DFT results

Formula	System	Functional	Remark	Result
α-cristobalite SiO2(101) with a single-silanol density of 4.9 nm⁻²	band of the antisymmetric Ru-C stretch of CH bonded to two C and Ru (mixed with the skeletal bend at CH bonded to two C and Ru; one mode per cell) at the reacting site before the step O-Ru(C5H5)* + H2O → O-Ru(OH)* + CpH (earlier: RuCp2 binds at O-H and loses Cp as CpH), simulation cell of 1.6 nm²	rev-vdW-DF2	not checked against measurements	out-of-plane IR intensity per cell 1.4 km/mol
a-Ga-Zn-O (cation ratio Ga:Zn = 1:1)	O atom (neighbours Ga at 1.88 Å (which has 4 O), Ga at 1.91 Å (4 O), Zn at 1.91 Å (3 O); 2.35 Å from the defect) at an O vacancy (charge +2; the missing O was bonded to 1 Ga and 3 Zn; nearest metals Ga at 2.1 Å, Zn at 2.2 Å, Zn at 2.3 Å, Zn at 2.4 Å and Zn at 3.7 Å)	HSE06 ΔSCF on r²SCAN geometries	not checked against measurements; a learned potential made the glass; without the cell's charged background, about 0.2 eV higher per unit of positive charge	core-electron binding energy shift ΔCEBE of O 1s from the O mean in the defect-free film 0.83 eV
cadmium(II) telluride	H_i-V_Cd complex, lowest formation energy configuration for each q	DD-r²SCAN	not checked against measurements	ε(+1/−1) − E_v 0.30 eV; pressure dependence of the (+1/-1) level above E_V, d(E_T − E_V)/dP -85 meV/GPa; pressure coefficient of the depth of the (+1/-1) charge transition level below the conduction band edge 168 meV/GPa
Si cluster model Si(SiH3)3-H undergoing Si-H oxidation by aqueous HO2⁻	1 extra explicit H2O, etchant concentration 1 mol/L, multi-step oxidative route	ωB97M-V/SMD//B3LYP-D4	this method missed its lab check; with so few waters the separated reactants lie too high, so the etchant seems too reactive	free energy of the pre-reaction complex with respect to the isolated reactants at 25 °C 27.7 kJ/mol; Gibbs free energy change for forming the intermediate adduct from the separated reactants at 25 °C 11.6 kJ/mol; Gibbs free energy change from the separated reactants to the product complex at 25 °C -406.9 kJ/mol
a-In-Zn-O (cation ratio In:Zn = 1:3)	O atom (bonded to 1 In and 3 Zn; 3.71 Å from the defect) at interstitial H (charge -1; as a hydroxyl; nearest metals Zn at 2.3 Å, Zn at 2.5 Å, Zn at 2.7 Å, In at 2.7 Å and In at 2.7 Å)	r2SCAN	not checked against measurements; a learned potential made the glass; it may ionize in a larger cell; metals trap two of the electrons, and in HSE06 such forms are almost never as stable as charge +1; without the cell's charged background, about 0.2 eV higher per unit of positive charge; with the core hole its sign may differ	O 1s XPS binding energy shift (initial-state approximation) referenced to the mean of all O sites in the defect-free film -0.06 eV; initial-state ΔBE(O 1s) vs. the same atom without the defect -0.10 eV
a-InGaZnO (In:Ga:Zn = 5:1:3)	O atom (of those within 4 Å) whose 1s level changes most at an O vacancy (charge +2)	r²SCAN with half a core hole	such values missed their lab check; a learned potential made the glass; some sites aren't minima in HSE06; some sites include a lasting rearrangement of the glass	shift in the centre of gravity of the O K-edge absorption with respect to the same atom in the absence of the defect, mean across 27 sites -0.03 eV; minimum signed shift among 27 sites of the O K-edge NEXAFS centroid from that of the same atom in the defect-free cell -0.47 eV; highest value over 27 sites of the oxygen K-edge X-ray absorption centroid shift, referenced to the same atom without the defect 0.42 eV; SD (1σ) of the shift in O K-edge XANES centroid energy over 27 sites 0.24 eV; average shift in the center of gravity of the O K-edge absorption relative to the same atom without the defect (6 sites with 2 In and 2 Zn nearest neighbors) -0.04 eV; average shift in the center of gravity of the O K-edge absorption relative to the same atom without the defect (5 sites with 3 In and 1 Zn nearest neighbors) -0.17 eV
exchange reaction Si(CH3)3(N(CH3)2) (g) + SiCl(CH3)3 (g) → SiCl(CH3)2(N(CH3)2) (g) + Si(CH3)4 (g)	-	ωB97X-D3(BJ)	-	S(products) − S(reactants) at 298 K and 1 bar -15.8 J/(mol K); reaction zero-point energy change ΔE_ZPE 1.3 kJ/mol
a-InGaZnO4 surface at a coverage of 6.9 OH/nm²	band of the C-N stretch of NH bonded to C and Si (mixed with the rock of CH3 bonded to C; Si-N stretch of NH bonded to C and Si; one mode per cell) at the reacting site before the step O-SiH2(NHtBu)* + H2O → O-SiH2(OH)* + tBuNH2 (earlier: SiH2(NHtBu)2 binds at O-H and loses NHtBu as tBuNH2), simulation cell of 1.2 nm²	r²SCAN+rVV10	such values missed their lab check in r2SCAN+rVV10; one small patch, and a learned potential made the glass	band position (harmonic approximation) 1012 cm-1